Relaxed structures from a DFT study of these cases:
- C on Ga's site with added H near the interface of Al2O3 on cation-terminated In0.5Ga0.5As(001)
- C on Ga's site near the interface of Al2O3 on cation-terminated In0.5Ga0.5As(001)

They can include metastable forms and reference structures, such as a clean host or a free molecule. Learned potentials proposed many of the starting structures, and made any amorphous part.

A periodic cell (Al58As48CGa27H3In28O98, charge +1, net moment 1 μB), relaxed in r2SCAN:
263
Lattice="11.849 0 0 0 11.7451 0 0.4268 0.5867 31.418" pbc="T T T"
In 6.532 5.635 0.019
In 0.476 0.116 0.059
Ga 9.105 3.137 0.101
O 7.899 10.599 0.131
Ga 2.671 3.315 0.244
In 11.438 6.613 0.271
In 6.153 0.061 0.463
Ga 2.926 9.169 0.861
Ga 8.991 9.281 0.858
As 4.402 4.739 1.537
As 7.675 1.806 1.677
As 10.28 4.711 1.667
As 1.703 1.667 1.834
As 1.566 7.466 1.841
As 7.555 7.467 1.758
As 10.569 10.78 1.903
As 4.448 10.623 2.016
In 0.08 3.226 3.132
In 5.955 3.267 3.091
Ga 3.129 6.085 3.211
Ga 8.911 6.07 3.25
Ga 9.048 0.363 3.255
In 6.024 8.959 3.3
In 0.108 9.115 3.332
Ga 3.034 0.346 3.401
As 4.492 1.792 4.733
As 10.356 1.842 4.742
As 1.719 4.635 4.67
As 7.559 4.625 4.714
As 10.325 7.563 4.692
As 7.659 10.526 4.663
As 4.368 7.59 4.767
As 1.722 10.544 4.812
In 0.126 6.135 6.15
In 6.049 0.233 6.16
In 0.089 0.311 6.189
Ga 3.082 3.21 6.18
Ga 8.969 3.233 6.207
In 6.018 6.129 6.195
Ga 8.989 9.048 6.159
Ga 3.059 9.082 6.258
As 7.632 1.717 7.647
As 10.353 10.524 7.62
As 1.737 1.741 7.675
As 4.43 4.661 7.674
As 10.361 4.699 7.67
As 1.686 7.604 7.691
As 7.628 7.592 7.677
As 4.436 10.551 7.701
Ga 8.996 0.23 9.077
In 0.129 3.22 9.111
In 6.061 3.201 9.116
Ga 3.07 6.128 9.117
In 6.015 9.048 9.141
In 11.928 9.093 9.141
Ga 3.069 0.271 9.182
Ga 9.006 6.143 9.173
As 10.366 1.705 10.526
As 4.512 1.73 10.628
As 7.661 4.615 10.649
As 1.713 4.695 10.607
As 4.425 7.559 10.615
As 7.643 10.52 10.575
As 10.363 7.635 10.668
As 1.618 10.586 10.661
Ga 3.151 3.253 12.001
Ga 2.997 9.029 12.004
In 6.141 0.259 12.096
Ga 9.089 3.118 12.097
In 6.073 6.116 12.091
In 11.979 6.148 12.11
Ga 8.935 9.084 12.111
In 11.87 0.364 12.22
H 10.972 1.706 13.409
As 4.467 10.442 13.364
As 1.849 1.816 13.509
As 4.522 4.602 13.564
As 10.398 4.638 13.56
As 7.692 7.535 13.604
As 1.665 7.658 13.604
As 7.877 1.533 13.712
As 10.154 10.644 13.708
Ga 3.186 11.956 14.744
In 6.117 9.161 14.906
C 9.015 11.928 14.875
In 11.881 3.039 15.015
Ga 3.083 6.093 14.956
In 6.118 3.097 15.091
Ga 9.082 6.054 15.096
In 11.769 9.019 15.132
As 7.723 10.936 16.119
As 10.187 1.256 16.235
As 1.662 10.694 16.18
As 4.528 1.44 16.37
As 1.727 4.633 16.432
As 4.551 7.588 16.369
As 7.731 4.535 16.588
As 10.407 7.421 16.736
Ga 2.937 9.051 17.415
Ga 8.831 9.188 17.448
Ga 3.053 2.903 17.621
In 6.462 6.476 17.783
Ga 8.906 2.624 17.852
In 0.471 0.407 18.009
O 1.55 8.006 18.128
In 6.051 0.482 18.343
In 0.597 6.155 18.29
O 7.353 8.29 18.256
O 1.569 2.125 18.55
H 10.037 3.264 18.706
O 7.851 1.474 18.923
O 4.325 3.351 18.918
O 2.813 10.037 19.076
O 8.76 10.219 19.077
O 3.348 6.037 19.494
O 4.276 0.741 19.609
Al 1.36 8.965 19.581
O 5.749 10.339 19.601
Al 7.237 9.348 19.698
O 0.731 4.632 19.765
Al 4.577 4.864 19.756
O 6.064 5.872 19.759
O 11.522 9.377 19.806
O 11.646 11.815 19.92
Al 1.147 2.957 20.06
Al 10.2 10.677 20.108
Al 4.028 10.82 20.134
O 11.854 7.001 20.453
Al 4.368 2.278 20.585
Al 8.033 1.497 20.748
O 11.473 2.526 20.824
O 6.284 2.222 20.865
O 2.305 8.343 20.937
Al 3.117 6.827 20.992
O 9.588 0.51 21.112
O 2.606 2.949 21.069
O 7.212 8.243 21.124
Al 0.479 5.54 21.244
O 4.765 4.049 21.346
Al 6.218 6.743 21.338
Al 11.031 8.367 21.315
O 9.605 9.553 21.365
O 8.588 3.128 21.458
Al 11.432 0.878 21.643
O 3.221 10.638 21.79
Al 10.31 3.315 21.945
Al 6.721 3.71 21.883
O 7.355 11.945 21.906
O 2.144 5.677 21.985
O 4.575 6.947 21.967
O 4.318 1.229 22.176
O 10.976 4.939 22.221
O 6.947 5.459 22.326
O 1.267 0.938 22.377
Al 3.079 4.096 22.429
O 9.921 7.413 22.44
Al 8.514 8.573 22.456
O 0.363 9.078 22.498
Al 2.183 9.265 22.46
Al 5.998 1.1 22.611
Al 8.993 11.514 22.804
Al 2.89 12.119 22.82
O 10.877 11.451 23.016
O 11.024 2.327 23.24
O 6.546 2.711 23.332
Al 10.293 6.061 23.484
O 1.621 3.76 23.596
O 2.904 8.112 23.623
O 8.57 9.975 23.638
O 4.183 4.759 23.681
Al 1.065 2.07 23.791
Al 3.828 6.569 23.802
O 7.621 7.7 23.783
Al 11.828 10.238 23.805
O 8.849 1.187 23.94
Al 7.281 6.002 24.023
O 1.817 10.347 24.053
O 8.965 5.186 24.216
O 6.187 0.476 24.369
O 2.811 1.298 24.356
O 11.776 6.377 24.426
Al 7.343 1.799 24.597
Al 1.201 5.12 24.723
O 5.312 6.822 24.715
Al 10.327 1.689 24.898
Al 8.193 8.946 25.07
Al 2.426 8.993 25.089
O 12.106 1.455 25.226
Al 5.057 4.646 25.232
O 6.817 4.789 25.225
O 2.654 5.949 25.239
O 11.039 9.561 25.221
O 6.375 9.55 25.372
O 9.486 7.562 25.525
Al 8.554 4.153 25.698
Al 11.426 7.78 25.695
O 10.256 3.369 25.772
Al 6.097 11.23 25.846
Al 3.712 1.461 25.882
Al 5.417 8.166 25.884
O 4.651 3.023 25.955
O 7.847 2.532 26.063
O 1.266 8.325 26.203
O 3.75 8.76 26.208
O 9.762 0.503 26.262
O 1.054 4.311 26.302
O 4.588 11.799 26.531
O 8.609 9.7 26.674
Al 10.301 10.511 26.69
Al 0.757 1.051 26.835
O 4.554 5.359 26.893
Al 2.641 5.108 27.016
O 11.155 6.578 27.042
Al 9.389 6.659 27.041
O 2.412 1.49 27.12
Al 11.437 3.671 27.085
O 6.588 7.476 27.072
O 12.11 11.177 27.055
O 8.739 5.048 27.245
O 6.964 12.054 27.199
Al 8.476 1.28 27.362
Al 2.619 8.101 27.592
Al 4.88 3.661 27.731
O 11.567 2.073 27.864
O 1.934 6.458 27.973
Al 7.643 8.844 28.021
Al 5.617 6.333 28.121
O 3.126 3.811 28.202
O 10.831 9.455 28.204
Al 12.123 6.213 28.441
O 4.183 7.561 28.402
O 6.062 9.715 28.428
Al 5.434 12.096 28.356
O 4.933 2.087 28.462
O 8.825 2.668 28.532
O 6.288 4.614 28.468
O 8.876 7.47 28.453
Al 12.223 10.417 28.614
Al 8.034 4.222 28.717
O 11.767 4.5 28.682
O 1.972 9.527 28.686
Al 3.1 1.952 28.754
O 9.251 12.05 28.812
O 3.727 11.899 29.145
Al 10.571 1.417 29.223
Al 5.206 8.567 29.426
Al 9.999 8.477 29.455
O 8.443 9.504 29.511
O 6.199 7.115 29.743
O 11.445 7.187 29.677
O 11.764 11.775 29.718
Al 3.034 10.473 29.765
Al 8.094 11.162 29.789
O 6.535 12.025 29.836
O 1.739 2.136 29.918
Al 0.652 3.541 30.018
O 8.338 4.747 30.437
O 10.904 2.681 30.567
O 4.19 9.378 30.585
H 4.147 3.273 30.691
O 1.498 4.653 31.074
O 10.463 8.815 31.179
O 2.149 10.778 31.254

A periodic cell (Al58As48CGa27H3In28O98, charge +2), relaxed in r2SCAN:
263
Lattice="11.849 0 0 0 11.7451 0 0.4268 0.5867 31.418" pbc="T T T"
In 6.529 5.631 0.017
In 0.469 0.123 0.052
Ga 9.101 3.14 0.105
O 7.895 10.605 0.135
Ga 2.662 3.315 0.239
In 11.443 6.598 0.271
In 6.144 0.057 0.466
Ga 2.91 9.166 0.854
Ga 8.983 9.277 0.85
As 4.397 4.727 1.529
As 7.667 1.799 1.673
As 10.273 4.705 1.669
As 1.698 1.658 1.827
As 1.561 7.455 1.836
As 7.549 7.459 1.75
As 10.563 10.773 1.896
As 4.436 10.611 2.011
In 0.064 3.202 3.118
In 5.939 3.248 3.08
Ga 9.034 0.346 3.239
Ga 3.119 6.066 3.196
Ga 8.895 6.056 3.243
In 6.007 8.938 3.284
In 0.09 9.097 3.316
Ga 3.02 0.327 3.392
As 1.71 4.604 4.649
As 7.648 10.498 4.646
As 4.479 1.768 4.726
As 10.338 1.819 4.729
As 7.545 4.6 4.703
As 10.313 7.541 4.685
As 4.355 7.565 4.753
As 1.703 10.519 4.8
In 6.036 0.198 6.135
In 0.109 6.09 6.116
Ga 8.968 9.019 6.143
In 11.909 0.277 6.164
Ga 3.061 3.178 6.164
Ga 8.947 3.201 6.189
In 5.996 6.096 6.173
Ga 3.036 9.047 6.233
As 7.62 1.672 7.634
As 10.327 10.495 7.612
As 1.7 1.708 7.654
As 4.412 4.627 7.661
As 10.347 4.658 7.651
As 1.67 7.548 7.66
As 7.608 7.55 7.661
As 4.415 10.516 7.669
Ga 3.036 0.227 9.127
Ga 8.968 0.189 9.077
In 6.036 3.15 9.083
In 11.945 3.176 9.099
Ga 3.046 6.084 9.096
Ga 8.988 6.091 9.139
In 5.979 9.001 9.1
In 11.897 9.021 9.083
As 10.361 1.646 10.549
As 4.459 1.689 10.58
As 7.656 4.547 10.626
As 1.68 4.653 10.595
As 4.411 7.504 10.597
As 10.326 7.593 10.642
As 1.617 10.485 10.591
As 7.591 10.47 10.551
Ga 3.101 3.187 11.972
In 6.061 6.048 12.043
Ga 2.973 8.966 11.971
In 6.051 11.946 12.035
Ga 9.031 3.028 12.074
In 11.945 6.122 12.076
Ga 8.881 9.027 12.069
In 11.856 11.929 12.098
As 1.763 1.663 13.403
As 4.394 10.405 13.355
As 4.487 4.565 13.518
As 10.347 4.586 13.538
As 7.644 7.479 13.584
As 1.618 7.64 13.598
As 10.059 10.616 13.637
As 7.743 1.48 13.652
In 0.364 3.32 14.788
Ga 3.106 11.88 14.785
C 8.832 11.856 14.78
Ga 3.167 6.161 14.899
In 6.008 9.061 14.871
In 6.07 3.081 15.061
Ga 9.014 5.995 15.082
In 11.682 9.027 15.089
H 10.875 1.85 15.505
As 7.596 10.829 16.067
As 1.557 10.655 16.229
As 9.952 0.823 16.278
As 4.529 1.374 16.349
As 1.959 4.585 16.391
As 4.505 7.592 16.462
As 7.69 4.492 16.58
As 10.357 7.387 16.691
Ga 2.825 9.03 17.516
Ga 8.814 9.202 17.472
Ga 3.161 2.824 17.676
Ga 8.9 2.528 17.764
In 6.484 6.475 17.803
In 0.541 5.997 17.992
O 1.484 7.891 18.2
In 6.052 0.477 18.349
O 7.363 8.292 18.303
H 10.085 3.163 18.549
O 1.674 2.104 18.616
In 1.289 11.765 18.581
O 7.84 1.469 18.92
O 4.414 3.363 18.931
O 2.856 10.229 19.019
O 8.758 10.25 19.088
O 3.435 6.063 19.494
O 4.27 0.78 19.627
O 5.772 10.37 19.633
O 0.711 4.734 19.702
Al 7.253 9.377 19.729
Al 4.641 4.879 19.775
O 6.134 5.878 19.786
Al 0.977 8.446 19.759
O 11.341 9.347 19.801
Al 1.165 3.039 20.043
Al 10.193 10.759 20.131
O 11.77 11.767 20.094
Al 4.08 10.848 20.176
Al 4.401 2.313 20.62
O 11.89 7.147 20.612
Al 8.051 1.531 20.747
O 11.506 2.588 20.808
O 6.306 2.243 20.882
O 2.351 8.391 20.875
Al 3.18 6.865 20.982
O 9.629 0.584 21.08
O 2.623 3.027 21.057
Al 0.5 5.596 21.233
O 7.215 8.286 21.158
O 8.604 3.173 21.443
O 4.799 4.076 21.368
Al 6.25 6.765 21.36
Al 10.911 8.491 21.443
O 9.535 9.715 21.469
Al 11.469 0.947 21.702
O 3.258 10.67 21.804
Al 10.327 3.366 21.926
Al 6.754 3.74 21.901
O 2.166 5.72 21.945
O 7.386 11.965 21.897
O 4.61 6.992 21.98
O 4.339 1.254 22.192
O 10.967 5.013 22.182
O 1.311 0.996 22.405
Al 3.092 4.149 22.434
O 6.97 5.49 22.353
Al 2.195 9.308 22.422
O 9.855 7.489 22.477
Al 8.439 8.652 22.526
O 0.366 9.175 22.481
Al 6.028 1.124 22.617
Al 9.015 11.518 22.8
Al 2.915 12.14 22.863
O 10.889 11.515 23.055
O 11.049 2.366 23.212
O 6.572 2.736 23.341
Al 10.285 6.109 23.486
O 1.627 3.822 23.59
O 2.892 8.144 23.594
O 4.189 4.802 23.689
O 8.54 10.029 23.712
Al 1.112 2.124 23.815
Al 3.831 6.611 23.826
O 7.592 7.743 23.831
Al 11.862 10.316 23.835
O 8.866 1.223 23.918
O 1.852 10.403 24.042
Al 7.279 6.039 24.053
O 8.971 5.227 24.223
O 6.207 0.497 24.369
O 2.836 1.354 24.378
O 11.777 6.426 24.407
Al 7.367 1.816 24.602
Al 1.202 5.172 24.731
O 5.314 6.851 24.737
Al 10.342 1.709 24.881
Al 2.436 9.026 25.073
Al 8.184 8.979 25.125
O 12.122 1.488 25.222
Al 5.068 4.673 25.241
O 6.827 4.814 25.24
O 2.655 6 25.24
O 11.051 9.6 25.217
O 6.375 9.58 25.407
O 9.492 7.599 25.538
Al 8.569 4.176 25.699
Al 11.43 7.823 25.7
O 10.273 3.395 25.752
Al 3.726 1.498 25.909
Al 5.423 8.193 25.913
Al 6.101 11.262 25.854
O 4.664 3.053 25.963
O 7.864 2.555 26.066
O 9.769 0.529 26.248
O 1.274 8.362 26.186
O 3.754 8.795 26.193
O 1.064 4.344 26.298
O 4.593 11.827 26.539
O 8.62 9.729 26.71
Al 10.307 10.542 26.702
Al 0.762 1.082 26.84
O 4.559 5.385 26.896
Al 2.651 5.138 27.025
O 11.171 6.603 27.033
Al 9.404 6.68 27.048
O 2.416 1.52 27.133
Al 11.442 3.7 27.079
O 6.615 7.493 27.077
O 12.113 11.207 27.052
O 8.764 5.063 27.248
O 6.967 12.085 27.202
Al 8.486 1.297 27.359
Al 2.627 8.135 27.581
Al 4.888 3.689 27.737
O 11.566 2.102 27.858
O 1.945 6.493 27.968
Al 7.661 8.856 28.049
Al 5.634 6.353 28.12
O 3.133 3.841 28.209
O 10.85 9.469 28.204
Al 12.135 6.237 28.436
O 4.202 7.594 28.374
Al 5.441 12.129 28.365
O 4.936 2.115 28.465
O 8.85 2.681 28.533
O 6.305 4.633 28.46
O 8.893 7.481 28.467
O 6.087 9.727 28.451
Al 12.233 10.444 28.611
Al 8.05 4.234 28.716
O 11.776 4.525 28.677
O 1.984 9.557 28.671
Al 3.104 1.981 28.769
O 9.257 12.059 28.8
Al 10.56 1.449 29.214
O 3.737 11.927 29.158
Al 5.212 8.581 29.431
Al 10.022 8.491 29.462
O 8.469 9.517 29.53
O 6.195 7.122 29.747
O 11.462 7.204 29.676
O 11.761 11.802 29.708
Al 3.042 10.494 29.762
Al 8.101 11.175 29.789
O 6.546 12.05 29.835
O 1.735 2.159 29.92
Al 0.646 3.561 30.019
O 8.338 4.751 30.439
O 10.901 2.7 30.566
O 4.186 9.387 30.582
H 4.135 3.267 30.686
O 1.493 4.669 31.08
O 10.473 8.81 31.192
O 2.141 10.782 31.246

A periodic cell (Al58As48CGa27H3In28O98, charge +2), relaxed in r2SCAN:
263
Lattice="11.849 0 0 0 11.7451 0 0.4268 0.5867 31.418" pbc="T T T"
In 6.525 5.637 0.014
In 0.464 0.123 0.052
Ga 9.097 3.149 0.103
O 7.888 10.611 0.137
Ga 2.657 3.326 0.24
In 11.441 6.605 0.272
In 6.138 0.065 0.464
Ga 2.905 9.172 0.851
Ga 8.981 9.286 0.851
As 4.388 4.748 1.522
As 7.655 1.818 1.663
As 10.262 4.72 1.667
As 7.537 7.475 1.743
As 1.685 1.672 1.824
As 1.553 7.47 1.836
As 10.553 10.793 1.891
As 4.423 10.628 2.005
In 0.055 3.222 3.112
In 5.929 3.269 3.071
Ga 9.024 0.377 3.226
Ga 3.114 6.088 3.19
Ga 8.887 6.083 3.236
In 5.996 8.957 3.276
In 0.086 9.121 3.308
Ga 3.008 0.347 3.387
As 1.699 4.632 4.636
As 7.63 10.542 4.62
As 4.465 1.796 4.714
As 10.324 1.846 4.725
As 7.531 4.631 4.69
As 4.339 7.593 4.749
As 10.3 7.58 4.673
As 1.692 10.544 4.795
In 6.015 0.224 6.123
Ga 3.05 3.211 6.148
In 0.106 6.133 6.095
Ga 8.959 9.086 6.111
In 11.898 0.306 6.158
Ga 8.937 3.246 6.175
In 5.982 6.123 6.162
Ga 3.021 9.076 6.233
As 1.698 1.734 7.638
As 7.593 1.718 7.61
As 4.388 4.661 7.648
As 10.341 4.71 7.626
As 7.584 7.637 7.602
As 10.313 10.54 7.612
As 1.646 7.588 7.658
As 4.394 10.554 7.667
Ga 8.938 0.253 9.049
Ga 8.996 6.226 9.047
Ga 3.016 0.257 9.141
In 5.985 3.155 9.066
In 11.956 3.226 9.061
Ga 3.024 6.117 9.088
In 5.96 9.043 9.097
In 11.878 9.062 9.094
As 10.358 1.705 10.529
As 7.587 4.728 10.467
As 7.596 10.51 10.528
As 4.423 1.719 10.613
As 1.672 4.681 10.592
As 4.372 7.55 10.581
As 1.577 10.536 10.606
As 10.32 7.624 10.651
Ga 9.263 3.521 11.719
Ga 3.033 3.198 12.02
In 6.03 6.128 12.041
Ga 2.922 8.982 11.98
In 5.986 11.892 12.011
In 11.852 0.258 12.147
In 11.955 6.141 12.096
Ga 8.872 9.076 12.074
H 8.564 2.067 12.992
As 4.336 10.404 13.374
As 1.659 1.773 13.51
As 4.505 4.568 13.484
As 10.359 4.643 13.585
As 7.595 7.554 13.562
As 1.594 7.655 13.622
As 10.055 10.643 13.658
As 7.568 1.288 13.882
Ga 3.025 11.908 14.756
Ga 3.107 6.082 14.866
In 5.986 9.113 14.915
C 8.852 11.838 14.88
In 11.654 2.861 15.074
Ga 9.015 6.144 15.076
In 11.593 8.984 15.133
In 6 3.163 15.184
As 10.1 0.968 16.237
As 1.865 4.336 16.19
As 1.526 10.616 16.211
As 7.644 10.799 16.159
As 4.536 1.294 16.339
As 4.469 7.537 16.437
As 7.759 4.51 16.569
As 10.39 7.346 16.768
Ga 2.847 9.05 17.5
Ga 8.856 9.117 17.467
Ga 3.15 2.727 17.633
Ga 8.954 2.491 17.797
In 6.501 6.454 17.758
In 1.631 5.768 18.222
O 1.534 7.851 18.205
In 6.106 0.404 18.313
O 7.345 8.264 18.283
In 1.248 11.711 18.557
O 1.695 2.034 18.654
H 10.035 3.2 18.657
O 7.846 1.445 18.93
O 4.348 3.374 18.913
O 2.892 10.245 18.986
O 8.761 10.194 19.097
O 3.362 6.024 19.516
O 4.34 0.77 19.619
O 5.779 10.328 19.63
Al 0.921 8.36 19.743
Al 7.255 9.335 19.711
O 0.816 4.647 19.795
Al 4.645 4.848 19.78
O 6.07 5.904 19.758
O 11.313 9.281 19.801
Al 1.195 2.939 20.103
Al 10.179 10.71 20.132
O 11.766 11.7 20.108
Al 4.1 10.845 20.16
Al 4.421 2.283 20.623
Al 8.05 1.505 20.748
O 11.908 7.1 20.683
O 11.507 2.534 20.826
O 2.329 8.379 20.847
O 6.315 2.25 20.89
Al 3.158 6.871 21.044
O 9.626 0.55 21.088
O 2.653 2.952 21.107
O 7.226 8.257 21.153
Al 0.5 5.544 21.279
Al 6.257 6.748 21.346
O 4.79 4.07 21.365
O 8.61 3.142 21.465
Al 10.911 8.455 21.465
O 9.545 9.692 21.494
Al 11.46 0.892 21.703
O 3.253 10.655 21.784
Al 10.33 3.322 21.939
Al 6.787 3.714 21.917
O 7.382 11.951 21.904
O 2.184 5.695 21.982
O 4.618 6.969 21.961
O 4.354 1.217 22.196
O 10.959 4.968 22.204
O 6.973 5.472 22.343
O 1.302 0.96 22.411
Al 2.182 9.303 22.402
Al 3.104 4.108 22.454
O 9.844 7.459 22.49
Al 8.435 8.632 22.531
O 0.36 9.161 22.492
Al 6.034 1.102 22.635
Al 9.011 11.495 22.805
Al 2.917 12.119 22.858
O 10.882 11.495 23.075
O 11.051 2.342 23.234
O 6.57 2.719 23.358
Al 10.274 6.079 23.491
O 1.622 3.796 23.596
O 2.886 8.118 23.566
O 4.194 4.775 23.703
O 8.529 10.011 23.718
Al 1.1 2.096 23.817
Al 3.815 6.579 23.847
O 7.583 7.727 23.834
Al 11.862 10.299 23.846
O 8.864 1.203 23.927
O 1.858 10.384 24.036
Al 7.266 6.024 24.053
O 8.957 5.208 24.229
O 6.208 0.479 24.383
O 2.836 1.335 24.374
O 11.768 6.401 24.41
Al 7.369 1.797 24.616
Al 1.192 5.147 24.734
O 5.308 6.839 24.729
Al 10.34 1.69 24.89
Al 2.434 8.999 25.054
Al 8.177 8.963 25.129
O 12.122 1.468 25.233
O 6.821 4.799 25.246
O 2.644 5.984 25.237
O 11.046 9.584 25.225
Al 5.07 4.637 25.25
O 6.369 9.565 25.411
O 9.484 7.585 25.541
Al 8.565 4.162 25.705
Al 11.422 7.806 25.699
O 10.268 3.381 25.759
Al 3.718 1.475 25.91
Al 5.419 8.177 25.908
Al 6.098 11.244 25.866
O 4.662 3.027 25.974
O 7.86 2.544 26.078
O 1.27 8.343 26.173
O 3.747 8.773 26.179
O 9.763 0.515 26.259
O 1.06 4.328 26.304
O 4.589 11.81 26.548
O 8.613 9.716 26.714
Al 10.3 10.528 26.706
Al 0.756 1.068 26.852
O 4.551 5.368 26.893
Al 2.643 5.124 27.03
O 11.164 6.594 27.037
O 2.411 1.506 27.137
Al 11.436 3.687 27.085
Al 9.396 6.671 27.053
O 6.608 7.478 27.074
O 12.107 11.193 27.057
O 6.962 12.074 27.21
O 8.758 5.053 27.252
Al 8.481 1.286 27.369
Al 2.618 8.125 27.572
Al 4.881 3.674 27.747
O 11.561 2.092 27.865
O 1.936 6.482 27.966
Al 5.626 6.342 28.117
Al 7.651 8.845 28.051
O 3.127 3.829 28.214
O 10.839 9.461 28.21
Al 12.128 6.23 28.441
O 4.193 7.584 28.367
O 6.075 9.717 28.445
Al 5.432 12.117 28.369
O 4.93 2.103 28.478
O 8.846 2.673 28.543
O 6.297 4.623 28.461
O 8.884 7.473 28.471
Al 12.223 10.435 28.619
Al 8.043 4.228 28.719
O 11.769 4.518 28.679
O 1.974 9.544 28.667
Al 3.098 1.968 28.774
O 9.249 12.052 28.809
Al 10.55 1.445 29.222
O 3.726 11.915 29.159
Al 5.199 8.573 29.426
Al 10.011 8.485 29.467
O 8.454 9.508 29.536
O 6.186 7.116 29.741
O 11.452 7.199 29.678
O 11.753 11.797 29.712
Al 3.03 10.482 29.758
Al 8.091 11.168 29.794
O 6.534 12.036 29.838
O 1.73 2.154 29.924
Al 0.641 3.557 30.021
O 8.332 4.756 30.437
O 10.896 2.7 30.571
O 4.175 9.378 30.579
H 4.131 3.274 30.691
O 1.487 4.674 31.074
O 10.469 8.815 31.192
O 2.129 10.777 31.24
